Task: estimate the r²SCAN+rVV10 result for In-substituted polar orthorhombic HfO₂ with In on 6.25% of cation sites and 1.56% of the O sites vacant to compensate it ((111) film, -2% biaxial strain, one Hf₃₀In₂O₆₃ SQS) (remark: not checked against measurements).
Answer: lattice constant a 5.193 Å, lattice constant b 4.993 Å and lattice constant c 5.031 Å